[PET-OMAD-S (machine-learned potential)] TiMoCu [P4/nmm], neutral Mo-on-Cu antisite, 24-atom cell, from the pure elements: E_form = 1.1 eV